DFT results

Crystal & Symmetry & System & Method & Remark & Result \\
\hline
tetragonal ordered Mg0.25Hg0.25Zn0.5S & I-42m & - & HSE06 & - & calculated band gap 2.68 eV \\
hexagonal HfCuGa & P6_3/mmc & - & r2SCAN+rVV10 & - & calculated band gap 0.00 eV \\
trigonal Ti3NbIn2C2 & P3m1 & - & PBEsol & - & net moment 0.00 μB/atom \\
trigonal MgSb4Te7 & P-3m1 & - & r2SCAN+rVV10 & - & density 6.11 g/cm³; energy above competing phases 5 meV/atom; cohesive energy 2.82 eV/atom \\
triclinic BaGa2Se4 & P1 & - & HSE06 & - & calculated band gap 3.10 eV \\
hexagonal CaHgSn & P6_3mc & - & Meep, on r2SCAN+rVV10 & - & wire-grid extinction ratio at 248 nm 19.0 dB; wire-grid transmittance at 248 nm 47 % \\
Y3VO6 & Cmc21 & - & r2SCAN & the magnetic order is undecided & net moment 0.20 μB/atom \\
cubic BaZrO3 & - & - & r2SCAN with the gap of HSE06, with independent particles & - & highest principal refractive index at 450 nm 2.11 \\
MgGeAs2 & I-42d & - & ensemble Monte Carlo (on r2SCAN's valleys corrected by HSE06) & - & fall of the electrons' velocity between the field of its maximum and twice that field 39 %; maximum drift velocity of electrons 1.27 10⁷ cm/s; field at which electrons reach 90% of their maximum velocity 4.9 kV/cm; electron mobility along the field by Monte Carlo 3400 cm²/(V s); field at the electrons' peak velocity 7.0 kV/cm; mean energy of electrons at 100 kV/cm 0.321 eV \\
orthorhombic Mg2InAsN4 & Pmn2_1 & (120) surface plane & r2SCAN & - & surface energy 1.51 J/m2 \\
tetragonal LiScO2 & I4_1/amd & - & r2SCAN & - & density 3.44 g/cm³; energy above competing phases -67 meV/atom; cohesive energy 6.07 eV/atom \\
orthorhombic Sc3ZnC & Imma & - & r2SCAN, intrinsic part, bands filled at 300 K & - & spin Hall conductivity in r2SCAN with the spin along its own flow 26 ħ/e S/cm; spin Hall conductivity in r2SCAN 49 ħ/e S/cm \\
monoclinic Ca2VN3 & C2/c & - & Boltzmann equation in the hybrid HSE06 & - & share of the lattice thermal conductivity that is tunnelling between modes at 300 K by the Boltzmann equation in HSE06 18.54 %; ratio of the best direction's lattice thermal conductivity to the worst's at 300 K by the Boltzmann equation in HSE06 1.11; lattice thermal conductivity in its worst direction at 300 K by the Boltzmann equation in HSE06 2.99 W/(m K); mean width of the phonons, as a share of their frequency, at 300 K by the Boltzmann equation in HSE06 2.43 %; mean lattice thermal conductivity in HSE06 at 300 K 3.15 W/(m K) \\
olivine LiMnAsO4 & - & - & Boltzmann equation in r2SCAN+U & - & mean width of the phonons, as a share of their frequency, at 300 K by the Boltzmann equation in r2SCAN+U 9.01 % \\
AlTaO4 & C2/m & (40-1) surface & r2SCAN & - & surface energy 0.97 J/m2 \\
monoclinic Rb2CrO3 & P2_1/m & temperature: 300 & Boltzmann equation in the hybrid HSE06 & - & mean width of the phonons, as a share of their frequency, at 300 K by the Boltzmann equation in HSE06 8.40 % \\